Calculated properties

CuPt-ordered Ga2PAs (R3m, rhombohedral), +3% [0001] uniaxial strain, lateral dimensions fixed / HSE06@PBE / calculated E_g^dir: 1.131 eV [experiment: GaP0.5As0.5 (alloy, F-43m): smallest direct gap = 2.04 eV (polycrystal, 1e+17 carriers per cm³, 300 K, electroreflectance)]
Sr2ZrPbO6 (Amm2, orthorhombic) / vdW-DF (remark: doubtful: it includes the strain energy of another functional's geometry) / heat of formation: -2.73 eV/atom
spinel dicobalt silicate, under 12 GPa pressure / DFT-LDA / net spin moment: 0.86 μB/atom
titanium monosilicide (F-43m, cubic), under 12 GPa pressure / GGA-PBE (remark: without LO-TO splitting) / highest optical phonon frequency at Γ: 388 1/cm
Cd3ZnO4 (C2/m) / DFT-LDA (remark: doubtful: it includes the strain energy of another functional's geometry) / heat of formation: -1.30 eV/atom
Pb3Zn2S3Se2 (Cm, monoclinic) / GGA-PBE / volume per atom: 28.2 Å^3/atom
InAl3O6 (R-3) / HSE06 hybrid DFT / calculated E_g^dir: 5.315 eV
zeta phase FeZn13, +0.5% (001) biaxial strain / GGA-PBEsol (remark: doubtful) / E_strained − E_unstrained: 0.355 meV per atom
NbWSi4 (Amm2, orthorhombic), +2.4% (010) biaxial strain / GGA-PBEsol / calculated energy band gap: 0.00 eV
CsFeTe2 (C2/c, monoclinic) / GGA-PBE / theoretical density: 4.645 g/cm3 / mean nearest-neighbour distance: 2.888 Å / cell parameter a: 8.396 Å / unit cell dimension b: 13.46 Å / lattice parameter c: 6.014 Å / lattice angle β of the conventional cell: 110.9 °
Pb2SnTiO6 (P4mm, tetragonal) / GGA-PBEsol / heat of formation: -1.95 eV/atom
PbSi5 (P3m1, trigonal) / GGA-PBEsol / theoretical density: 4.235 g/cm3 / mean nearest-neighbour distance: 2.394 Å / cell parameter a: 3.989 Å / lattice parameter c: 9.891 Å / ⟨d_NN⟩ (Pb site, 4-fold coordination): 2.585 Å
InGaO3 (R3c) / PW91 / calculated energy band gap: 1.24 eV [experiment: InGaO3 (β-Ga2O3 type, C2/m): band gap = 3.3 eV (approximate)]
MnFeBr4, sheet, +2% uniaxial strain in its plane, at right angles to a shortest lattice vector / GGA-PBE / DOS at E_F: 0.773 states/eV per atom / spin polarisation near the Fermi level: -100 % / largest on-site spin moment: 4.429 μ_B
CuHFCl (R3m, rhombohedral), +2% (0001) biaxial strain / DFT-LDA (remark: doubtful) / reciprocal of the direction-averaged inverse hole effective mass: 0.799 m_e
Cs2SnCdI6 (P4/m), -0.75% biaxial strain in the (100) plane / HSE06@PBE / calculated E_g^dir: 2.058 eV
ZrCoN2 (R-3m, rhombohedral) / GGA-PBE (remark: not the ground state; doubtful: it includes the strain energy of another functional's geometry) / heat of formation: -0.71 eV/atom
Cs2AgGaF6 (Fm-3m) / MACE-MPA-0 (machine-learned potential) / isotropic shear modulus μ (Hill approximation): 10.20 GPa / VRH Young's modulus: 28.09 GPa / stiffness matrix element C11: 44.08 GPa / stiffness matrix element C12: 34.66 GPa / stiffness matrix element C44: 17.01 GPa / Poisson's ratio (Voigt–Reuss–Hill average): 0.376
C15 ZrMo2 (Fd-3m, cubic), ε_[110] = +0.8%, uniaxial / r²SCAN+rVV10 / N(E) within ~0.2 eV of E_F: 0.512 states/eV per atom
Ru3C (Cmcm), at 6 GPa / DFT-LDA / N(E) within ~0.2 eV of E_F: 0.927 states/eV per atom
Zn2SSe (P-4m2, tetragonal), +1.5% (110) biaxial strain / GGA-PBE / static dielectric constant ε_0: 10.3
AlBN2 (P3m1, trigonal), -3.6% (0001) biaxial strain / GGA-PBEsol / cell parameter a: 2.749 Å / lattice parameter c: 4.723 Å / theoretical density: 3.536 g/cm3 / mean nearest-neighbour distance: 1.620 Å / minimum first-shell coordination distance d_min of Al: 1.771 Å / longest Al–neighbour distance in the first coordination sphere: 1.887 Å
SnGeSb2TeSe4 (Cm, monoclinic) / GGA-PBEsol (remark: doubtful: it includes the strain energy of another functional's geometry) / heat of formation: -0.21 eV/atom
CdHgZn3Te5 (Cc, monoclinic) / GGA-PBE / heat of formation: -0.52 eV/atom
Ge9Si (I-4m2, tetragonal), strained +2.4% in shear between [001] and [100] / GGA-PBEsol / frequency of the lowest Γ-point optical mode (negative values denote imaginary frequencies): 60.87 1/cm
matlockite (PbFCl), -1.5% (001) biaxial strain / DFT-LDA / average electron effective mass: 0.45 m_e
CoAg2Cu (Pmm2, orthorhombic), +1.5% (001) biaxial strain / EAM (force field) / volume per atom: 14.8 Å^3/atom
ZrHfO4 (I-4m2) / HSE06@PBE / calculated energy band gap: 6.04 eV
NiZn (R-3m, rhombohedral), starting from the C2/m structure / MACE-MPA-0 (machine-learned potential) / total energy with respect to the CsCl structure type: 100.0 meV per atom
Ge2Si (C2/m, monoclinic), under 2 GPa pressure / PET-OMat-S (machine-learned potential) / frequency of the lowest Γ-point optical mode (negative values denote imaginary frequencies): 86.29 1/cm
HfTiS2Se2, nanosheet, uniaxially strained by +0.8% along a shortest lattice vector / GGA-PBE / cell parameter a: 3.630 Å / unit cell dimension b: 6.219 Å / mean nearest-neighbour distance: 2.511 Å / separation of the outermost nuclei along the surface normal: 3.017 Å / minimum first-shell coordination distance d_min of Se: 2.570 Å / longest Se–neighbour distance in the first coordination sphere: 2.689 Å
zinc-blende gallium mononitride (F-43m, cubic) / WC / calculated energy band gap: 1.44 eV [experiment: band gap = 3.27 eV (zinc-blende, approximate value)]